1. Fe₃Ge [Pm3̄m, no. 221], Fe-site Na (NaFe), sublattice concentration 1/24: r2SCAN+rVV10 DOS within ~0.4 eV of EF 0.532 states/eV per atom, spin polarization around the Fermi energy -9.09 %, net spin magnetic moment per cell 60.32 μ_B, largest on-site spin moment 2.803 μ_B
2. Ag2AsS3 [Cm], Se substituting for S (next to 2 Ag and 2 As), 1 in 15: mBEEF DOS within ~0.4 eV of EF 0.342 states/eV per atom
3. alpha-SnO [P4/nmm]: DFT-r2SCAN DOS within ~0.4 eV of EF 0.036 states/eV per atom
4. MoMnInScO₆ [R3, no. 146]: DFT (LDA) DOS within ~0.4 eV of EF 0.426 states/eV per atom, spin polarization around the Fermi energy 35.49 %, largest on-site spin moment 4.130 μ_B
5. ZrGeSSe₃ [P1, no. 1]: DFT (LDA) DOS within ~0.4 eV of EF 0.222 states/eV per atom
6. Ba2AuSn3 [Fmmm], Pt substituting for Au, 1 in 4: DFT-r2SCAN DOS within ~0.4 eV of EF 0.386 states/eV per atom
7. HfTi₆CN₆ [R3m, no. 160]: HSE03 DOS within ~0.4 eV of EF 0.320 states/eV per atom
8. Ir₃Ru₃V₂ [Pm, no. 6], neutral antisite Ru on the vanadium sublattice (Ru_V) (site 1 of 2), supercell of 32 atoms: r2SCAN+SOC DOS within ~0.4 eV of EF 0.812 states/eV per atom
9. CoMg₄ [I4/m, no. 87], Mg-site Li (LiMg), sublattice concentration 1/20: AM05 DOS within ~0.4 eV of EF 0.644 states/eV per atom
10. fluorite-type PtAl2 [Fm-3m], V substituting for Pt, 1 in 8: DFT-r2SCAN DOS within ~0.4 eV of EF 0.402 states/eV per atom, spin polarization around the Fermi energy -4.37 %, net spin magnetic moment per cell 4.402 μ_B, largest on-site spin moment 3.019 μ_B
11. Fe4AlSi3 [P4/mmm], neutral Al vacancy, 32-atom cell: HSEsol DOS within ~0.4 eV of EF 0.254 states/eV per atom
12. Cr₅V₃ [Im3̄m, no. 229]: DFT-r2SCAN DOS within ~0.4 eV of EF 0.774 states/eV per atom
13. Co₂ZrHf₃ [Pmc2₁, no. 26], Co-site Ni (NiCo) (next to 5 Hf and 2 Zr), sublattice concentration 1/8: DFT-r2SCAN DOS within ~0.4 eV of EF 0.668 states/eV per atom
14. D019 Al₃Ti, neutral He at an interstitial site (Heᵢ), supercell of 48 atoms: DFT-PBEsol DOS within ~0.4 eV of EF 0.555 states/eV per atom
15. AlCuRu₄Mo₂ [R3̄m, no. 166], neutral antisite Mo on the Ru sublattice (MoRu) (8-fold site), supercell of 32 atoms: DFT (LDA) DOS within ~0.4 eV of EF 0.506 states/eV per atom
16. Al₇Cu₅Zr [C2, no. 5], neutral Cu vacancy (VCu) (next to 7 Al and 3 Cu), supercell of 26 atoms: DFT-PBEsol DOS within ~0.4 eV of EF 0.270 states/eV per atom